Simulation summary

Formula  Symmetry  Theory  Remark  Result  measured
tetragonal CuAlSe₂(110) on a cubic CaS(100) substrate  -  r2SCAN+rVV10 with HSE06 band edges  -  Ev(CuAlSe₂) - Ev(CaS) 1.06 eV; Ec(CuAlSe₂) - Ec(CaS) -0.0215 eV  -
Sn₃Zn–amorphous Al₂O₃ interface  -  r²SCAN  a learned potential made the glass  Φm of the separated electrode 4.19 eV; ideal work of separation with unrelaxed surfaces 0.488 J/m²  -
cubic InP(100) on a tetragonal ZnP₂(001) substrate  -  r2SCAN+rVV10 with HSE06 band edges  -  Ev(InP) - Ev(ZnP₂) 0.477 eV; Ec(InP) - Ec(ZnP₂) -0.266 eV  -
palmierite-type Ba₃P₂O₈(0001) on a monoclinic ScAl₃N₄(010) [wurtzite (11-20)] substrate  -  r2SCAN+rVV10 with HSE06 band edges  -  Ev(Ba₃P₂O₈) - Ev(ScAl₃N₄) -1.38 eV; Ec(Ba₃P₂O₈) - Ec(ScAl₃N₄) 0.638 eV  -
film of fcc Al(111) on triclinic Bi₄O₇(100), fit 2  -  r2SCAN+rVV10  -  shortest interatomic distance across the interface 1.71 angstrom; interface dipole barrier -1.59 eV  -
film of cubic FeCo(110) on rhombohedral KLaTe₂(112̄0)  -  r2SCAN+rVV10  this method failed a lab check: work of separation  work of separation (WoS) 1.48 J/m²  -
Pmmn Cu3Al(100) on P-6m2 LiPd(10-10)  -  r2SCAN+rVV10  -  work of separation (WoS) 3.33 J/m²; shortest interatomic distance across the interface 2.43 angstrom; Φ(Cu₃Al) − Φ(LiPd) 0.405 eV  -
film of tetragonal SnO₂(100) on rhombohedral TlBiS₂(101̄1)  -  r2SCAN+rVV10  -  work of separation (WoS) 0.518 J/m²; shortest interatomic distance across the interface 2.57 angstrom; interface dipole barrier 1.72 eV  -
scheelite-type HfGeO₄(112) on a tetragonal LuVO₄(100) substrate  -  r2SCAN+rVV10 with HSE06 band edges  -  Ev(HfGeO₄) - Ev(LuVO₄) 0.195 eV; Ec(HfGeO₄) - Ec(LuVO₄) 2.02 eV  -
film of rhombohedral NaInSe₂(011̄2) on cubic HfO₂(111)  -  r2SCAN+rVV10  -  work of separation (WoS) 0.107 J/m²; shortest interatomic distance across the interface 2.32 angstrom; interface dipole barrier 0.314 eV  -
P2/c ScNbO4(010) on P21 HfZrO4(001) [ferroelectric hafnia (100)]  -  r2SCAN+rVV10 with HSE06 band edges  -  Ev(ScNbO₄) - Ev(HfZrO₄) 0.0834 eV; Ec(ScNbO₄) - Ec(HfZrO₄) -0.500 eV  -
monoclinic Gd₃BiO₃(100) on an α-Mg₃Sb₂(0001) substrate  -  r2SCAN+rVV10 with HSE06 band edges  4f levels left out  Ev(Gd₃BiO₃) - Ev(Mg₃Sb₂) 0.923 eV; Ec(Gd₃BiO₃) - Ec(Mg₃Sb₂) 1.03 eV  -
Sc₃TaN₄  Cmmm  r²SCAN  -  net magnetization 0.00 μB per atom  -
film of cubic Fe(100) on orthorhombic Zn₂SnO₄(010) [spinel (110)]  -  r2SCAN+rVV10  this method failed a lab check: work of separation  work of separation (WoS) 2.78 J/m²  -
Ti5Si3  P63/mcm  r²SCAN  -  crystal density 4.38 g/cc; energy relative to competing phases -37 meV atom⁻¹; cohesion energy 5.48 eV per atom; density of states at the Fermi energy 0.49 per eV per atom  density 4.32 g/cm³ (hexagonal, X-ray density)
film of cubic SrZrO₃(100) on cubic HfPdSn(100)  -  r2SCAN+rVV10  -  work of separation (WoS) 1.57 J/m²; shortest interatomic distance across the interface 2.07 angstrom; interface dipole barrier -1.65 eV  -
I4/mcm Nb5Si3(110) on Pm-3m FeNi3(100)  -  r2SCAN+rVV10  -  work of separation (WoS) 4.23 J/m²; shortest interatomic distance across the interface 2.25 angstrom; Φ(Nb₅Si₃) − Φ(FeNi₃) -0.461 eV  -
P63mc BeO(10-10) on R-3 MgPdF6(11-20), fit 3  -  r2SCAN+rVV10  -  work of separation (WoS) 0.480 J/m²; shortest interatomic distance across the interface 1.67 angstrom; interface dipole barrier -0.763 eV  -
Cmcm BaPd(010) on P21/m TaSe3(001)  -  r2SCAN+rVV10  -  work of separation (WoS) 1.22 J/m²; shortest interatomic distance across the interface 2.74 angstrom; Φ(BaPd) − Φ(TaSe₃) -3.43 eV  -
film of cubic BaO(100) on tetragonal SnO₂(100), fit 2  -  r2SCAN+rVV10  -  work of separation (WoS) 0.599 J/m²; shortest interatomic distance across the interface 2.84 angstrom; interface dipole barrier -2.37 eV  -
cubic ZrO₂(111) contacted by hexagonal Re(0001)  -  r2SCAN+rVV10 with HSE06 band edges  this method failed a lab check: a barrier's change between two metals on one substrate  n-type SBH 1.34 eV; p-type SBH 3.65 eV  -
half-Heusler TaRuSb(100) on a cubic Si(100) substrate, fit 2  -  r2SCAN+rVV10 with HSE06 band edges  -  Ev(TaRuSb) - Ev(Si) -0.220 eV; Ec(TaRuSb) - Ec(Si) -0.0884 eV  -
Imm2 Cu2GeTe3(010) on F-43m AlAs(100)  -  r2SCAN+rVV10  this method failed a lab check: work of separation  work of separation (WoS) 1.38 J/m²  -
Fm-3m Xe(111) on P2/c GdTaO4(010)  -  r2SCAN+rVV10  -  work of separation (WoS) 0.209 J/m²; shortest interatomic distance across the interface 3.51 angstrom; interface dipole barrier -0.196 eV  -